Relaxed structures from a DFT study of Mg on Sc's site next to interstitial H in Sc2O3 (Ia-3)

They can include metastable forms and reference structures, such as a clean host or a free molecule. Learned potentials proposed many of the starting structures, and made any amorphous part.

A periodic cell (HMgO96Sc63, charge -2), relaxed in r2SCAN:
161
Lattice="0 9.8338 9.8338 -9.8338 -9.8338 0 0 -9.8338 9.8338" pbc="T T T"
O -1.513 -1.174 1.067
O -3.85 -3.385 1.18
O -6.088 -5.974 1.523
Sc -2.431 -2.455 2.435
Sc -0.347 -0.022 2.432
Sc -7.38 -7.375 2.461
Sc -4.554 -4.909 2.456
O -8.662 -8.77 3.389
O -6.078 -3.843 3.393
O -3.747 -1.069 3.399
O -5.982 -8.306 3.745
O -3.846 -6.437 3.749
O -8.314 -6.089 3.847
O -1.064 -1.521 3.753
O -1.52 1.165 3.847
O -3.393 -3.749 3.855
Sc -4.923 -2.463 4.576
Sc -0.01 2.464 4.576
Sc -7.373 -9.482 4.914
Sc -2.456 -5.272 4.917
Sc -7.37 -4.564 4.909
Sc -2.462 -0.35 4.912
Sc -4.911 -7.383 5.271
Sc -0.002 -2.459 5.28
O -8.318 -11.008 5.983
O -3.385 -8.656 5.986
O -6.423 -6.097 5.973
O -1.522 -3.749 5.987
O -3.401 1.168 5.986
O -8.765 -8.338 6.076
O -1.061 -6.436 6.087
O -5.994 -3.407 6.101
O -3.852 -1.519 6.089
O -1.067 3.389 6.091
O -8.664 -3.869 6.348
O -8.671 -13.688 6.447
O -6.073 -8.787 6.417
O -3.74 -5.982 6.434
O -1.173 -1.065 6.437
Sc -7.377 -12.298 7.38
Sc -4.544 -9.861 7.375
Sc -9.479 -9.84 7.373
Sc -7.362 -7.405 7.369
Sc -2.462 -7.381 7.384
Sc -5.257 -4.916 7.372
Sc -0.356 -4.919 7.379
Sc -2.458 -2.457 7.377
Sc -4.579 -0.004 7.38
Sc -2.442 2.488 7.367
Sc -7.48 -2.554 7.475
Sc -0.312 5.044 7.485
O -8.685 -6.119 8.239
O -8.669 -15.812 8.313
O -6.101 -10.903 8.306
O -1.173 -8.756 8.319
O -3.72 -3.85 8.307
O -6.098 -1.079 8.329
O -1.172 1.067 8.308
O -8.776 -11.366 8.665
O -3.854 -8.292 8.663
O -6.007 -6.427 8.656
O -1.063 -3.394 8.667
O -8.786 -1.421 8.673
O -3.854 1.521 8.667
O -1.215 6.51 8.676
O -6.469 -13.582 8.766
O -3.437 -10.982 8.78
O -8.312 -8.705 8.763
O -1.518 -6.08 8.77
H -8.76 -3.843 8.763
O -6.339 -3.754 8.791
O -3.392 -1.161 8.762
O -1.512 3.769 8.782
Sc -4.897 -12.286 9.459
Sc -0.003 -7.38 9.483
Sc -4.908 -2.447 9.487
Sc -0.001 2.447 9.459
Sc -7.49 -5.198 9.738
Sc -7.379 -15.103 9.832
Sc -7.373 -10.201 9.832
Sc -2.467 -9.508 9.826
Sc -2.459 -4.562 9.837
Sc -7.377 -0.335 9.836
Sc -2.461 0.361 9.829
Sc -2.487 5.309 9.797
Sc -9.767 -2.574 10.093
Sc -4.937 -7.354 10.18
Sc -0.002 -2.459 10.191
Sc -4.915 2.468 10.189
O -8.317 -13.583 10.897
O -6.442 -8.665 10.894
O -3.399 -6.082 10.9
O -1.524 -1.169 10.892
O -6.43 1.179 10.905
O -3.406 3.751 10.905
O -8.768 -16.267 11.003
O -5.985 -11.351 11.002
O -1.065 -8.313 11.005
O -8.788 -6.42 10.976
O -8.244 -3.763 11.04
O -3.846 -3.398 11.004
O -5.971 -1.506 11.016
O -1.071 1.514 10.999
O -6.095 -5.978 11.349
O -8.652 -1.081 11.349
O -1.146 5.97 11.346
O -8.669 -10.903 11.352
O -3.755 -8.762 11.353
O -1.168 -3.852 11.351
O -3.746 1.072 11.353
Sc -9.481 -14.748 12.298
Sc -7.375 -12.293 12.291
Sc -5.269 -9.832 12.288
Sc -7.371 -7.356 12.267
Sc -2.461 -7.375 12.295
Sc -9.469 -4.908 12.309
Sc -4.578 -4.921 12.295
Sc -2.464 -2.461 12.298
Sc -7.369 -2.443 12.323
Sc -5.261 0.001 12.298
Sc -0.36 0 12.294
Sc -2.453 2.465 12.287
O -8.667 -8.77 13.226
O -1.166 -5.981 13.234
O -3.743 -1.07 13.219
O -1.169 3.847 13.24
O -6.078 -3.849 13.257
O -8.766 -13.226 13.556
O -5.99 -8.315 13.578
O -3.851 -6.435 13.582
O -8.765 -3.392 13.623
O -1.067 -1.522 13.565
O -6.435 -11.005 13.684
O -8.313 -6.088 13.68
O -3.39 -3.745 13.684
O -6.415 -1.157 13.706
O -1.52 1.169 13.679
Sc -9.833 -7.383 14.392
Sc -4.892 -2.452 14.422
Sc -7.381 -9.497 14.76
Sc -2.425 -5.243 14.792
Sc -7.369 -4.563 14.759
Sc -2.452 -0.369 14.78
Sc -4.913 -7.37 15.1
Sc -0.03 -2.458 15.109
O -8.308 -11.018 15.84
O -6.439 -6.09 15.813
O -1.497 -3.746 15.828
O -8.763 -8.309 15.911
O -5.992 -3.397 15.927
O -3.86 -1.501 15.911
O -1.162 -1.041 16.241
O -6.088 -8.768 16.271
O -3.751 -5.984 16.272
Sc -9.502 -9.838 17.188
Sc -7.378 -7.373 17.209
Sc -5.267 -4.902 17.222
Mg -2.49 -2.444 17.199
O -3.809 -3.86 18.164
O -5.988 -6.436 18.503
O -8.307 -8.632 18.607
